formula  system  theory  remark  bond dissociation energy at 0 K [eV]
splitting of a free TiOI2 molecule into neutral TiOI and I fragments  -  CCSD(T)//ωB97X-D3(BJ)  not checked against measurements; some of this molecule's thresholds have a large triples correction  3.17
the gas-phase dissociation Ti(OMe)3(SMe) → Ti(OMe)3 + SMe  -  r2SCAN-D4//ωB97X-D3(BJ)  not checked against measurements  3.05
the gas-phase dissociation nBuOH → CH3CH2CH2CH2O + H  parent molecule: 1-butanol  r2SCAN-D4//ωB97X-D3(BJ)  not checked against measurements  4.12
the gas-phase dissociation ZrCl2(NH2) → ZrCl2 + NH2  -  r2SCAN-D4//ωB97X-D3(BJ)  not checked against measurements  4.42
splitting of a free MgClI molecule into neutral MgI and Cl fragments  -  ωB97M-V//ωB97X-D3(BJ)  not checked against measurements  4.77
the gas-phase dissociation GeMe3(NHtBu) → GeMe3 + NHtBu  -  B2GP-PLYP-D3(BJ)//ωB97X-D3(BJ)  not checked against measurements  3.56
gas-phase dissociation BH2(NHtBu) → BH(NHtBu) + H  -  CCSD(T)//ωB97X-D3(BJ)  not checked against measurements  4.49
gas-phase dissociation GeMe3F → GeMe3 + F  -  PBE0-D3(BJ)//ωB97X-D3(BJ)  not checked against measurements  5.60
splitting of a free AlFI molecule into neutral AlF and I fragments  -  PBE0-D3(BJ)//ωB97X-D3(BJ)  not checked against measurements  1.64
splitting of a free PFBr2 molecule into neutral PFBr and Br fragments  -  PBE0-D3(BJ)//ωB97X-D3(BJ)  not checked against measurements  2.77
the gas-phase dissociation MoCl2(PMe3) → MoCl(PMe3) + Cl  -  ωB97M-V//ωB97X-D3(BJ)  not checked against measurements  4.13
splitting of a free W(O)H molecule into neutral WH and O fragments  -  ωB97M-V//ωB97X-D3(BJ)  not checked against measurements  7.10
gas-phase dissociation ZnMe2(NCMe) → ZnMe2 + MeCN  NCMe: acetonitrile  r2SCAN-D4//ωB97X-D3(BJ)  not checked against measurements  0.17
splitting of a free GeOF molecule into neutral GeO and F fragments  -  r2SCAN-D4//ωB97X-D3(BJ)  not checked against measurements  2.85
gas-phase dissociation BH2(NEt2) → BH2 + NEt2  -  CCSD(T)//ωB97X-D3(BJ)  not checked against measurements  5.62
splitting of a free PHF2 molecule into neutral PHF and F fragments  -  CCSD(T)//ωB97X-D3(BJ)  not checked against measurements  5.19